{"compound": "wurtzite GaN", "space_group": "P63mc", "system": "Rh on Ga's site, charge -1, spin 3/2, about C3v symmetry, nucleus: Ga with 4 N at 1.90 to 1.96 Å, 3.2 Å from the atom with the most spin, mean of 3 alike", "method": "PBEsol on HSE06 geometries", "remark": "the isotropic part lacks core polarization", "A_iso(⁶⁹Ga) [MHz]": 0.89, "dipolar hyperfine coupling T(⁶⁹Ga) (A∥ = A_iso + 2T) [MHz]": -0.72}